Computed values

- RuHF2⁺ + H + 2e⁻ channel in electron ionization of gaseous RuH2F2: PBE0-D3(BJ)//ωB97X-D3(BJ) (remark: not checked against measurements) 0 K thermochemical threshold energy 12.86 eV
- fragmentation of a free ReF molecule into Re⁺ + F⁻ by inelastic electron scattering: B2GP-PLYP-D3(BJ)//ωB97X-D3(BJ) (remark: not checked against measurements; includes a large, rough spin-orbit shift; a ground state's spin is unsure) 0 K thermochemical threshold energy 8.90 eV
- gas-phase dissociative electron attachment e⁻ + GaMe(vinyl) → Ga(vinyl) + CH3⁻: r²SCAN-D4//ωB97X-D3(BJ) (remark: not checked against measurements) 0 K thermochemical threshold energy 1.53 eV
- Si(O)H⁻ formation through loss of neutral OH in DEA to gaseous Si(O)H(OH): PBE0-D3(BJ)//ωB97X-D3(BJ) (remark: not checked against measurements) 0 K thermochemical threshold energy 3.34 eV
- the gas-phase dissociative ionization e⁻ + FeH2(CO)2 → FeH(CO)2⁺ + H + 2 e⁻: ωB97M-V//ωB97X-D3(BJ) (remark: not checked against measurements; a ground state's spin is unsure; a structure keeps a stray imaginary mode) 0 K thermochemical threshold energy 9.81 eV
- Si2H5⁻ formation through loss of neutral SiH3 in DEA to gaseous Si3H8: ωB97M-V//ωB97X-D3(BJ) (remark: not checked against measurements) 0 K thermochemical threshold energy 1.35 eV
- gas-phase dissociative electron attachment e⁻ + PtMe2 → PtMe⁻ + CH3: ωB97M-V//ωB97X-D3(BJ) (remark: not checked against measurements) 0 K thermochemical threshold energy 1.32 eV
- loss of O⁻ from GaO(OH) on gas-phase electron attachment to leave neutral Ga(OH): ωB97M-V//ωB97X-D3(BJ) (remark: not checked against measurements) 0 K thermochemical threshold energy 1.56 eV